First-principles data

vdW-DF-cx predicts that CdY$_{2}$O$_{4}$ [Cmcm] has a harmonic average of the effective mass of holes over crystal directions of 0.938 mₑ.
PBEsol predicts that Y$_{2}$ScInN$_{4}$ [I4/mmm] (at 6 gigapascals) has a volume per atom of 12.8 Å³/atom.
PET-OMAD-S (machine-learned potential) predicts that Ge3Sn [R3m] (remark: metallic, and in good metals electrons carry most of the heat; the lattice part leaves out scattering by electrons, so may be too high) has an average κ$_{L}$ at room temperature of 17.20 W/m·K, a κ$_{lat}$ ⊥ c at room temperature of 17.52 W/m·K, a κ$_{L}$ along the c axis at room temperature of 16.55 W/m·K and a direction-averaged lattice contribution to the thermal conductivity at room temperature with every element isotopically pure of 18.33 W/m·K.
SCAN predicts that In$_{3}$GaP$_{2}$Sb$_{2}$ [C2] (remark: doubtful: it includes the strain energy of another functional's geometry) has an alloy formation enthalpy from the I$\bar{4}$2d parent compounds In$_{2}$PSb and Ga$_{2}$PSb of 7.810 meV atom⁻¹.
r2SCAN predicts that CaSiP$_{2}$ [I$\bar{4}$2d] has a calculated band-gap energy of 1.64 eV.
WC predicts that CaCuRuSi2 [I-4m2] (remark: doubtful: it includes the strain energy of another functional's geometry) has a formation energy per atom of -0.52 eV/atom.
HSE06 gives BaPd$_{3}$Ga$_{2}$ [P6/mmm] a lowest ω$_{opt}$(Γ) (< 0 if imaginary) of 30.34 1/cm.
rVV10 gives La$_{4}$TeSe$_{3}$S$_{2}$ [Pm] a calculated band-gap energy of 1.34 eV.